First-principles data

(11$\bar{2}$0) Sc$_{3}$Cu$_{2}$Ga surface [P$\bar{3}$m1] by PET-MAD, on structures that it relaxed and DFT didn't (remark: on (11−20), O next to Sc, H to Cu and Sc) => barrier to splitting adsorbed H2O by a learned potential, which relaxed the structures 0.03 eV, transition-state energy for splitting H2O by a learned potential, which relaxed the structures -0.99 eV, energy of H2O's fragments side by side by a learned potential, which relaxed the structures -3.56 eV
(012) Mn$_{3}$CoB$_{4}$ surface [Pm] by PET-MAD, on structures that it relaxed and DFT didn't (remark: on the MnB side of (012), O next to Mn, H to B and Mn) => barrier to splitting adsorbed H2O by a learned potential, which relaxed the structures 1.03 eV, transition-state energy for splitting H2O by a learned potential, which relaxed the structures -0.059 eV
(110) Fe$_{2}$Ni$_{5}$Ga surface [Fmmm] by PET-MAD, on structures that it relaxed and DFT didn't (remark: on (110), O next to Fe, H to Fe and Ni) => barrier to splitting adsorbed H2O by a learned potential, which relaxed the structures 0.72 eV, transition-state energy for splitting H2O by a learned potential, which relaxed the structures -0.14 eV
(100) RuNbO$_{4}$ surface [I4$_{1}$md] by PET-MAD, on structures that it relaxed and DFT didn't (remark: on (100), O next to Ru, H to O) => barrier to splitting adsorbed H2O by a learned potential, which relaxed the structures 1.08 eV, transition-state energy for splitting H2O by a learned potential, which relaxed the structures -0.31 eV, energy of H2O's fragments side by side by a learned potential, which relaxed the structures -0.61 eV